Relaxed structures from a DFT study of these cases:
- W on Zn's site with added H near the interface of amorphous HfO2 on amorphous InGaZn4O7
- W on Zn's site near the interface of amorphous HfO2 on amorphous InGaZn4O7

They can include metastable forms and reference structures, such as a clean host or a free molecule. Learned potentials proposed many of the starting structures, and made any amorphous part.

A periodic cell (Ga11HHf40In11O157WZn43, charge +3, net moment 2 μB), relaxed in r2SCAN:
264
Lattice="11 0 0 0 11 0 0 0 26.5684" pbc="T T T"
O 4.38 8.647 0.107
O 10.944 7.125 0.545
O 2.916 6.531 0.632
In 1.555 2.505 0.795
O 9.742 9.525 0.847
O 6.77 9.048 0.857
Zn 5.879 1.823 1.127
Zn 7.294 7.145 1.071
Zn 0.21 10.801 1.087
O 6.137 5.598 1.308
O 1.364 4.465 1.427
Zn 2.813 8.427 1.357
In 8.047 10.542 1.534
O 1.839 9.977 1.74
O 5.165 0.066 1.791
Zn 4.379 6.058 1.887
O 10.857 1.605 1.987
Zn 10.097 7.911 2.125
Zn 3.313 0.056 2.385
O 5.421 3.184 2.423
O 7.768 1.397 2.466
O 2.619 1.876 2.481
Zn 5.609 9.159 2.513
O 8.867 4.124 2.588
Zn 6.893 4.35 2.634
Ga 9.303 2.378 2.751
O 8.366 7.236 2.75
O 4.248 7.892 2.804
Zn 1.453 5.154 3.194
O 7.097 9.971 3.541
Zn 6.111 0.718 3.618
In 3.787 3.255 3.639
O 3.453 5.462 3.565
O 0.038 6.439 3.607
Zn 0.967 1.865 3.706
O 10.159 9.163 3.861
In 8.993 5.656 4.079
O 3.928 10.713 4.346
O 1.757 3.534 4.435
Ga 3.703 7.123 4.434
Zn 8.128 8.592 4.358
O 9.945 1.901 4.481
O 7.051 4.841 4.567
O 2.114 8.215 4.576
Zn 10.049 10.945 4.648
Ga 0.275 7.918 4.666
O 5.213 2.043 4.803
O 1.12 0.232 5.06
Ga 2.536 9.932 5.145
Zn 6.42 3.323 5.52
O 8.195 7.165 5.65
O 4.983 7.367 5.704
Zn 0.935 4.59 5.889
O 9.976 4.907 5.855
Zn 4.426 0.822 6.038
Zn 6.467 6.104 6.024
Zn 9.513 3.004 6.096
O 8.933 10.535 6.182
O 2.243 5.917 6.475
O 10.956 7.935 6.488
Ga 1.164 1.251 6.634
O 7.751 2.398 6.803
O 5.358 4.502 6.806
Zn 5.303 8.877 6.819
O 5.942 10.749 6.751
O 0.385 2.862 6.924
O 3.024 9.316 6.887
Ga 7.668 0.517 7.016
Zn 1.822 7.661 7.149
O 2.906 1.053 7.246
Zn 3.593 4.855 7.265
In 9.391 6.499 7.303
Zn 10.079 9.536 7.351
O 0.431 0 7.833
O 7.611 5.473 8.006
In 6.554 3.637 8.418
Ga 2.541 10.405 8.398
O 5.181 2.12 8.505
O 6.125 8.224 8.518
Zn 5.619 0.314 8.701
Zn 0.629 3.844 8.66
O 10.697 5.559 8.725
O 9.206 8.364 8.703
O 7.647 0.24 8.909
O 2.61 4.091 8.856
O 1.405 8.787 8.906
Zn 3.341 2.253 9.1
H 1.995 8.124 9.399
O 4.203 10.193 9.363
Ga 0.356 0.828 9.539
In 6.749 6.437 9.643
O 2.181 0.658 9.833
O 10.842 2.52 9.81
Zn 4.596 8.355 9.853
O 5.28 4.948 10.001
In 7.463 9.348 9.95
O 2.959 7.303 10.142
In 10.61 8.758 10.25
O 7.277 3.18 10.49
In 3.27 5.243 10.539
Ga 10.263 5.76 10.463
O 10.264 10.771 10.486
Zn 7.707 1.31 10.672
O 8.451 6.114 10.905
O 3.966 2.259 11.096
O 6.118 7.915 11.076
O 0.419 7.055 11.203
O 6.377 10.931 11.265
In 4.089 0.124 11.352
Zn 5.529 3.421 11.395
O 8.813 8.905 11.536
Zn 10.642 2.495 11.736
Zn 8.358 4.263 11.699
O 10.359 4.427 11.718
W 2.202 7.95 11.936
O 3.875 9.084 11.985
O 1.402 9.537 11.967
O 2.139 4.537 12.156
O 8.941 1.543 12.307
Zn 2.517 2.596 12.293
Zn 9.452 10.633 12.27
O 3.757 6.597 12.456
Zn 8.297 7.345 12.57
Ga 5.147 7.824 12.757
O 0.922 1.709 12.982
Zn 0.437 5.405 13.084
O 5.189 3.978 13.236
Zn 6.414 10.939 13.248
O 4.431 0.533 13.408
O 6.62 6.989 13.545
O 8.241 4.146 13.618
O 1.456 7.205 13.561
Zn 3.482 4.973 13.664
O 9.645 6.618 13.835
Zn 1.017 10.874 13.777
O 10.234 9.959 13.895
Ga 8.418 2.337 13.998
O 6.709 1.73 14.052
Zn 6.51 5.057 14.08
O 2.998 2.882 14.262
Zn 10.734 8.117 14.349
O 7.249 9.619 14.346
O 4.636 8.351 14.615
O 10.963 4.251 14.655
Hf 4.91 2.284 14.76
O 2.193 9.741 14.852
Zn 4.098 10.283 14.884
Hf 1.153 2.658 15.013
O 9.494 1.543 15.256
Hf 2.626 7.707 15.343
Hf 9.315 5.254 15.369
O 3.054 5.728 15.423
Hf 8.859 10.304 15.471
Hf 6.625 7.865 15.588
O 1.059 0.855 15.675
O 7.329 5.9 15.699
O 0.719 7.719 16.042
O 4.763 0.75 16.129
O 5.115 3.822 16.054
O 8.578 8.325 16.13
O 8.232 3.728 16.219
O 7.631 0.455 16.597
O 10.434 9.891 16.641
O 1.902 3.33 16.765
Hf 1.452 10.286 16.934
O 5.358 6.61 16.964
O 3.03 8.792 17.038
O 5.951 9.13 17.045
O 9.825 5.983 17.145
Hf 3.39 4.714 17.193
Hf 8.79 2.087 17.279
Hf 6.646 4.729 17.414
Hf 10.29 7.947 17.537
Hf 5.894 0.104 17.719
O 2.042 0.718 18.139
O 10.269 3.488 18.103
Hf 4.514 7.948 18.188
O 10.215 0.968 18.293
O 7.295 2.918 18.367
O 2.993 6.321 18.372
Hf 0.955 2.313 18.501
O 4.916 4.337 18.514
O 0.682 9.194 18.602
O 7.694 5.873 18.752
O 8.905 8.675 18.943
O 4.714 9.929 18.965
O 7.495 0.345 19.06
O 5.135 1.543 19.229
O 2.332 3.868 19.158
Hf 9.587 5.133 19.2
O 0.201 6.698 19.222
Hf 9.318 10.654 19.62
O 5.636 7.452 19.84
Hf 4.2 3.28 20.098
Hf 1.806 5.682 20.129
Hf 7.685 7.707 20.27
Hf 7.215 2.059 20.374
O 8.659 3.683 20.445
O 0.64 2.03 20.479
Hf 1.15 8.879 20.479
Hf 4.385 0.038 20.572
O 2.434 10.393 20.643
O 2.709 7.557 20.736
O 10.949 4.679 20.773
O 8.995 1.188 20.885
O 8.961 6.415 20.955
O 10.866 10.389 21.018
O 5.904 3.501 21.108
O 3.352 1.742 21.168
O 3.484 4.921 21.262
O 8.334 9.568 21.286
O 6.174 0.575 21.465
Hf 10.067 2.796 21.567
Hf 4.695 7.422 21.698
Hf 1.593 0.828 21.864
O 4.75 9.48 21.873
O 10.958 7.954 22.038
O 6.736 7.998 22.151
O 1.373 5.883 22.362
Hf 10.162 5.928 22.514
O 7.764 2.544 22.712
O 5.719 5.933 22.664
Hf 6.641 10.046 22.679
O 1.57 3.066 22.838
Hf 9.937 9.9 22.867
O 10.819 1.117 22.988
Hf 6.476 4.113 22.997
O 1.496 9.705 22.973
O 10.233 3.951 23.247
Hf 2.788 4.514 23.165
O 3.587 7.439 23.396
O 8.241 5.506 23.473
Hf 1.542 7.677 23.452
O 4.557 3.477 23.579
O 8.291 10.888 23.608
O 2.523 0.877 23.709
O 8.87 8.268 23.756
Hf 7.111 7.118 24.092
O 5.708 0.633 24.262
Hf 0.384 2.494 24.531
O 10.95 6.734 24.481
O 6.09 8.964 24.497
Hf 7.711 1.549 24.607
Hf 4.05 1.853 24.793
O 2.435 5.711 24.812
O 10.752 9.739 24.777
O 7.115 3.605 25.004
Zn 9.05 4.206 24.961
Hf 1.826 10.438 24.954
O 9.47 2.103 25.194
O 5.598 6.176 25.255
O 2.098 8.444 25.294
O 2.291 2.967 25.407
Hf 3.892 7.179 25.446
Hf 9.859 8.125 25.631
O 3.644 0.056 25.847
O 10.892 4.159 25.754
O 8.18 7.058 25.909
O 0.842 0.89 26.042
Hf 5.54 10.185 26.038
O 4.902 2.756 26.328
Zn 5.838 4.465 26.266
O 7.122 0.591 26.432
Hf 1.07 5.654 26.385

A periodic cell (Ga11HHf40In11O157WZn43, charge +5), relaxed in HSE06:
264
Lattice="11 0 0 0 11 0 0 0 26.5684" pbc="T T T"
O 4.358 8.664 0.083
O 10.937 7.137 0.548
O 2.897 6.557 0.615
In 1.633 2.521 0.741
O 6.738 9.041 0.872
O 9.736 9.546 0.86
Zn 5.795 1.804 0.967
Zn 7.266 7.126 1.068
Zn 0.21 10.833 1.071
O 6.116 5.546 1.333
Zn 2.781 8.459 1.306
O 1.401 4.461 1.379
In 8.021 10.523 1.528
O 5.16 0.083 1.785
Zn 4.373 6.125 1.848
O 1.827 9.999 1.758
O 10.948 1.639 1.979
Zn 10.075 7.924 2.112
Zn 3.311 0.069 2.385
O 2.682 1.917 2.441
O 7.927 1.33 2.503
O 5.585 2.957 2.503
O 8.906 4.107 2.596
Zn 6.934 4.295 2.599
Zn 5.586 9.226 2.562
Ga 9.396 2.377 2.733
O 8.369 7.204 2.754
O 4.229 7.922 2.79
Zn 1.478 5.125 3.149
Zn 6.174 0.934 3.478
O 3.504 5.447 3.54
In 3.845 3.26 3.588
O 0.05 6.388 3.633
O 7.087 9.995 3.558
Zn 1.029 1.867 3.689
O 10.151 9.141 3.883
In 9.002 5.626 4.068
Zn 8.109 8.566 4.309
O 3.891 10.678 4.346
O 1.811 3.536 4.413
Ga 3.704 7.129 4.39
O 10.009 1.903 4.478
O 7.056 4.796 4.547
O 2.096 8.172 4.621
Zn 10.038 10.946 4.645
Ga 0.251 7.881 4.661
O 5.163 2.081 4.855
O 1.129 0.222 5.073
Ga 2.509 9.902 5.145
Zn 6.412 3.318 5.562
O 8.173 7.135 5.652
O 4.963 7.368 5.681
Zn 0.935 4.562 5.853
O 9.965 4.882 5.853
Zn 6.437 6.102 5.912
Zn 4.425 0.749 5.98
Zn 9.53 2.969 6.083
O 8.971 10.586 6.229
O 2.232 5.867 6.51
O 10.929 7.898 6.482
Ga 1.188 1.231 6.64
O 7.754 2.383 6.825
Zn 5.326 8.856 6.811
O 5.943 10.732 6.782
O 0.414 2.841 6.92
O 5.405 4.543 6.855
O 3.019 9.297 6.889
Ga 7.664 0.507 7.044
Zn 1.81 7.637 7.099
O 2.931 1.03 7.258
Zn 3.619 4.854 7.272
In 9.371 6.457 7.287
Zn 10.082 9.509 7.344
O 0.474 10.979 7.847
O 7.679 5.421 8.137
In 6.577 3.637 8.442
Ga 2.535 10.383 8.389
O 6.13 8.187 8.537
O 5.216 2.131 8.577
Zn 0.639 3.831 8.645
Zn 5.589 0.306 8.7
O 10.692 5.54 8.706
O 9.194 8.346 8.706
O 7.62 0.21 8.93
O 2.631 4.073 8.866
O 1.38 8.764 8.877
Zn 3.352 2.23 9.098
H 1.94 8.1 9.358
O 4.195 10.154 9.388
Ga 0.389 0.8 9.548
In 6.763 6.427 9.684
O 10.925 2.497 9.825
Zn 4.577 8.313 9.817
O 2.21 0.615 9.85
O 5.268 4.978 10.039
In 7.439 9.34 9.963
O 2.921 7.25 10.145
In 10.587 8.759 10.229
Ga 10.256 5.75 10.43
O 7.265 3.179 10.508
In 3.265 5.184 10.547
O 10.261 10.764 10.469
Zn 7.669 1.301 10.689
O 8.468 6.13 10.928
O 3.944 2.256 11.111
O 0.488 7.046 11.112
O 6.053 7.924 11.08
In 4.065 0.114 11.348
O 6.344 10.905 11.262
Zn 5.518 3.404 11.411
O 8.803 8.897 11.515
Zn 10.634 2.467 11.736
Zn 8.361 4.262 11.701
O 10.355 4.412 11.667
O 1.354 9.413 11.803
W 2.206 7.882 11.901
O 3.744 9.033 12.024
O 2.129 4.563 12.175
O 8.928 1.532 12.299
Zn 2.516 2.601 12.327
Zn 9.47 10.625 12.26
O 3.755 6.606 12.457
Zn 8.34 7.342 12.601
Ga 5.155 7.801 12.782
O 0.917 1.722 13.011
Zn 0.374 5.34 13.082
O 5.185 4.001 13.235
Zn 6.397 10.946 13.26
O 4.416 0.503 13.383
O 6.648 6.992 13.546
O 1.563 7.319 13.52
O 8.254 4.144 13.617
Zn 3.49 4.982 13.692
O 9.755 6.597 13.799
O 10.232 9.963 13.888
Zn 0.952 10.941 13.925
O 6.69 1.751 14.016
Ga 8.408 2.334 13.999
Zn 6.524 5.048 14.103
O 3.011 2.89 14.271
O 7.267 9.637 14.345
Zn 10.717 8.144 14.422
O 4.638 8.366 14.591
O 10.956 4.246 14.673
Hf 4.916 2.301 14.775
O 2.172 9.753 14.892
Zn 4.079 10.299 14.899
Hf 1.177 2.696 15.046
O 9.463 1.517 15.248
Hf 9.313 5.263 15.4
O 3.047 5.754 15.426
Hf 2.634 7.733 15.44
Hf 8.858 10.318 15.489
Hf 6.635 7.879 15.596
O 1.045 0.905 15.734
O 7.343 5.91 15.706
O 5.138 3.84 16.044
O 0.728 7.662 16.039
O 4.771 0.761 16.118
O 8.607 8.31 16.092
O 8.247 3.73 16.215
O 7.628 0.458 16.605
O 10.467 9.86 16.609
O 1.917 3.368 16.773
O 5.356 6.637 16.946
O 5.969 9.144 17.046
Hf 1.458 10.324 16.995
O 3.048 8.84 17.071
Hf 3.397 4.755 17.217
O 9.827 5.987 17.162
Hf 8.792 2.091 17.294
Hf 6.652 4.732 17.429
Hf 10.304 7.948 17.564
Hf 5.898 0.129 17.733
O 10.264 3.486 18.101
O 2.066 0.755 18.167
Hf 4.552 7.969 18.204
O 10.223 0.955 18.273
O 7.302 2.941 18.366
O 3.006 6.366 18.369
Hf 0.956 2.34 18.507
O 4.919 4.35 18.511
O 0.692 9.202 18.61
O 7.697 5.889 18.756
O 8.91 8.689 18.933
O 4.741 9.944 18.973
O 7.507 0.384 19.055
O 2.34 3.903 19.145
O 5.142 1.555 19.234
Hf 9.583 5.137 19.216
O 0.203 6.709 19.227
Hf 9.315 10.671 19.634
O 5.641 7.459 19.852
Hf 4.192 3.294 20.107
Hf 1.797 5.688 20.159
Hf 7.694 7.711 20.271
Hf 7.216 2.076 20.388
O 8.669 3.688 20.448
O 0.632 2.029 20.461
Hf 1.155 8.89 20.5
Hf 4.388 0.055 20.579
O 2.443 10.395 20.665
O 10.953 4.684 20.767
O 2.693 7.548 20.78
O 8.999 1.206 20.888
O 8.963 6.415 20.958
O 10.862 10.391 21.017
O 5.902 3.526 21.099
O 3.347 1.754 21.152
O 3.441 4.883 21.293
O 8.332 9.574 21.275
O 6.175 0.586 21.466
Hf 10.083 2.807 21.563
Hf 4.7 7.442 21.719
Hf 1.586 0.844 21.863
O 4.772 9.489 21.863
O 10.963 7.946 22.037
O 6.748 7.993 22.147
O 1.352 5.862 22.381
Hf 10.144 5.939 22.532
O 7.735 2.553 22.71
O 5.699 5.956 22.704
Hf 6.661 10.04 22.656
O 1.494 3.018 22.791
Hf 9.954 9.906 22.88
O 10.807 1.1 22.999
Hf 6.449 4.126 22.992
O 1.448 9.707 22.971
O 10.204 3.961 23.243
Hf 2.723 4.456 23.188
O 3.587 7.503 23.404
Hf 1.543 7.667 23.446
O 8.222 5.511 23.492
O 4.529 3.479 23.558
O 8.29 10.887 23.606
O 2.569 0.849 23.675
O 8.88 8.272 23.758
Hf 7.113 7.135 24.106
O 5.704 0.666 24.278
Hf 0.325 2.51 24.528
O 10.945 6.749 24.486
O 6.106 8.988 24.482
Hf 7.695 1.552 24.576
Hf 4.042 1.847 24.763
O 2.421 5.742 24.789
O 10.742 9.768 24.8
Hf 1.819 10.448 24.931
O 7.054 3.589 24.998
Zn 9.008 4.215 24.971
O 9.432 2.13 25.212
O 2.254 3.013 25.299
O 5.598 6.221 25.289
O 2.076 8.462 25.288
Hf 3.875 7.195 25.429
Hf 9.86 8.142 25.635
O 10.863 4.187 25.745
O 3.641 0.076 25.843
O 8.18 7.08 25.921
O 0.866 0.928 26.026
Hf 5.532 10.176 26.032
Zn 5.786 4.486 26.232
O 4.736 2.841 26.35
O 7.09 0.615 26.444
Hf 1.051 5.669 26.359

A periodic cell (Ga11HHf40In11O157WZn43, charge +4, net moment 1 μB), relaxed in HSE06:
264
Lattice="11 0 0 0 11 0 0 0 26.5684" pbc="T T T"
O 4.358 8.66 0.077
O 10.933 7.134 0.548
O 2.896 6.555 0.614
In 1.619 2.52 0.749
O 6.738 9.044 0.869
O 9.734 9.544 0.863
Zn 5.796 1.807 0.973
Zn 7.27 7.131 1.072
Zn 0.206 10.831 1.074
O 6.118 5.552 1.332
Zn 2.789 8.459 1.31
O 1.391 4.464 1.383
In 8.021 10.526 1.529
O 1.832 10.002 1.746
O 5.159 0.087 1.789
Zn 4.375 6.127 1.851
O 10.943 1.639 1.986
Zn 10.082 7.923 2.12
Zn 3.309 0.072 2.392
O 2.678 1.922 2.445
O 7.922 1.338 2.501
O 5.579 2.976 2.495
O 8.906 4.113 2.609
Zn 6.933 4.308 2.613
Zn 5.589 9.229 2.564
Ga 9.392 2.382 2.746
O 8.37 7.212 2.756
O 4.236 7.923 2.791
Zn 1.478 5.133 3.153
Zn 6.174 0.931 3.485
O 3.505 5.455 3.542
In 3.846 3.267 3.592
O 0.054 6.399 3.633
O 7.093 9.999 3.552
Zn 1.029 1.874 3.697
O 10.164 9.143 3.884
In 9.002 5.639 4.082
Zn 8.119 8.58 4.322
O 3.892 10.688 4.343
O 1.813 3.545 4.415
Ga 3.715 7.136 4.401
O 10.012 1.908 4.485
O 7.057 4.81 4.557
O 2.108 8.185 4.608
Ga 0.267 7.886 4.671
Zn 10.052 10.947 4.652
O 5.171 2.087 4.847
O 1.131 0.227 5.069
Ga 2.517 9.909 5.155
Zn 6.413 3.328 5.571
O 8.194 7.144 5.652
O 4.982 7.384 5.68
Zn 0.946 4.572 5.868
O 9.976 4.893 5.86
Zn 4.433 0.763 5.985
Zn 6.453 6.111 5.95
Zn 9.539 2.982 6.096
O 8.961 10.571 6.212
O 2.24 5.885 6.514
O 10.946 7.909 6.491
Ga 1.187 1.236 6.643
O 7.763 2.39 6.816
O 5.393 4.548 6.847
Zn 5.309 8.865 6.844
O 5.951 10.745 6.77
O 0.423 2.854 6.926
O 3.024 9.302 6.892
Ga 7.67 0.513 7.034
Zn 1.816 7.644 7.144
O 2.929 1.029 7.237
Zn 3.613 4.856 7.295
In 9.386 6.473 7.303
Zn 10.084 9.521 7.351
O 0.448 10.992 7.836
O 7.655 5.45 8.089
Ga 2.555 10.399 8.396
O 5.208 2.148 8.536
In 6.565 3.658 8.45
O 6.131 8.217 8.546
Zn 5.611 0.333 8.695
Zn 0.646 3.84 8.669
O 10.688 5.544 8.727
O 9.213 8.352 8.707
O 7.638 0.22 8.92
O 2.635 4.086 8.884
O 1.409 8.781 8.904
Zn 3.359 2.242 9.119
H 1.992 8.121 9.39
O 4.216 10.199 9.366
Ga 0.379 0.814 9.539
In 6.76 6.441 9.668
O 2.198 0.652 9.818
O 10.882 2.504 9.816
Zn 4.598 8.368 9.901
O 5.288 4.962 10.018
In 7.458 9.347 9.963
O 2.963 7.283 10.125
In 10.609 8.756 10.242
O 7.277 3.179 10.502
Ga 10.255 5.762 10.459
O 10.286 10.759 10.48
In 3.289 5.246 10.551
Zn 7.7 1.308 10.686
O 8.454 6.113 10.917
O 3.979 2.223 11.111
O 6.141 7.907 11.086
O 0.41 7.062 11.182
O 6.384 10.918 11.267
In 4.108 0.104 11.367
Zn 5.527 3.405 11.409
O 8.814 8.909 11.515
Zn 10.652 2.492 11.74
Zn 8.372 4.264 11.706
O 10.369 4.426 11.701
W 2.199 7.928 11.913
O 1.435 9.511 11.918
O 3.89 9.069 11.959
O 2.16 4.536 12.143
O 8.945 1.537 12.302
Zn 2.538 2.598 12.313
Zn 9.476 10.627 12.266
O 3.754 6.606 12.447
Zn 8.299 7.353 12.578
Ga 5.144 7.821 12.769
O 0.933 1.718 12.991
Zn 0.419 5.408 13.089
O 5.189 3.987 13.236
Zn 6.411 10.944 13.264
O 4.435 0.522 13.411
O 1.47 7.207 13.546
O 8.245 4.139 13.62
O 6.618 6.994 13.553
Zn 3.485 4.981 13.673
O 9.653 6.614 13.834
Zn 0.992 10.901 13.836
O 10.231 9.958 13.898
O 6.702 1.743 14.034
Ga 8.414 2.332 13.995
Zn 6.517 5.055 14.093
O 3.008 2.886 14.271
O 7.261 9.625 14.349
Zn 10.739 8.115 14.356
O 4.631 8.354 14.608
O 10.962 4.251 14.655
Hf 4.914 2.29 14.77
O 2.184 9.749 14.866
Zn 4.091 10.286 14.899
Hf 1.163 2.674 15.022
O 9.47 1.533 15.255
Hf 2.617 7.711 15.345
Hf 9.311 5.254 15.378
O 3.056 5.739 15.43
Hf 8.86 10.306 15.488
Hf 6.629 7.871 15.592
O 1.048 0.876 15.695
O 7.335 5.906 15.704
O 0.718 7.709 16.039
O 4.77 0.759 16.128
O 5.125 3.832 16.052
O 8.581 8.327 16.132
O 8.226 3.734 16.222
O 7.63 0.451 16.612
O 10.445 9.88 16.64
O 1.904 3.342 16.765
Hf 1.453 10.286 16.946
O 5.367 6.614 16.967
O 3.034 8.791 17.032
O 5.948 9.135 17.043
O 9.823 5.984 17.149
Hf 3.388 4.728 17.206
Hf 8.784 2.094 17.282
Hf 6.641 4.734 17.419
Hf 10.295 7.944 17.544
Hf 5.892 0.11 17.727
O 2.038 0.719 18.142
O 10.265 3.484 18.095
Hf 4.523 7.957 18.182
O 10.2 0.966 18.291
O 7.293 2.925 18.368
O 2.999 6.329 18.389
Hf 0.949 2.312 18.491
O 4.911 4.333 18.512
O 0.7 9.178 18.597
O 7.696 5.886 18.76
O 8.913 8.677 18.949
O 4.713 9.933 18.964
O 7.484 0.353 19.071
O 2.331 3.873 19.145
O 5.131 1.543 19.236
Hf 9.585 5.13 19.202
O 0.196 6.691 19.225
Hf 9.303 10.662 19.627
O 5.628 7.457 19.844
Hf 4.186 3.279 20.098
Hf 1.8 5.678 20.136
Hf 7.685 7.691 20.256
Hf 7.208 2.065 20.379
O 8.662 3.678 20.444
O 0.631 2.017 20.46
Hf 1.144 8.879 20.481
Hf 4.381 0.041 20.574
O 2.435 10.382 20.666
O 10.946 4.674 20.766
O 2.684 7.542 20.776
O 8.987 1.194 20.891
O 8.958 6.404 20.957
O 10.856 10.381 21.011
O 5.894 3.512 21.1
O 3.341 1.738 21.154
O 3.44 4.878 21.284
O 8.328 9.566 21.284
O 6.165 0.577 21.47
Hf 10.078 2.797 21.552
Hf 4.694 7.433 21.706
Hf 1.581 0.832 21.86
O 4.769 9.478 21.862
O 10.955 7.942 22.035
O 6.744 7.979 22.141
O 1.348 5.86 22.378
Hf 10.148 5.925 22.515
Hf 6.663 10.028 22.646
O 7.728 2.546 22.715
O 5.692 5.946 22.699
O 1.501 3.019 22.799
Hf 9.947 9.899 22.873
O 10.805 1.096 22.997
Hf 6.442 4.117 22.989
O 1.439 9.707 22.977
O 10.201 3.948 23.237
Hf 2.725 4.461 23.177
O 3.581 7.492 23.397
Hf 1.536 7.666 23.438
O 8.22 5.505 23.488
O 4.524 3.474 23.561
O 8.284 10.882 23.608
O 2.556 0.848 23.681
O 8.87 8.271 23.761
Hf 7.109 7.128 24.1
O 5.697 0.668 24.288
Hf 0.324 2.506 24.525
O 10.943 6.747 24.484
O 6.103 8.985 24.478
Hf 7.691 1.548 24.574
Hf 4.032 1.846 24.768
O 2.421 5.733 24.79
O 10.734 9.763 24.8
Hf 1.81 10.444 24.936
O 7.051 3.588 24.999
Zn 9.005 4.212 24.961
O 9.428 2.128 25.21
O 2.247 3.003 25.316
O 5.593 6.217 25.285
O 2.074 8.457 25.283
Hf 3.871 7.192 25.424
Hf 9.855 8.137 25.633
O 10.86 4.186 25.741
O 3.636 0.071 25.845
O 8.175 7.075 25.919
O 0.855 0.922 26.03
Hf 5.531 10.176 26.027
Zn 5.787 4.486 26.235
O 4.738 2.84 26.35
O 7.088 0.613 26.446
Hf 1.048 5.667 26.357
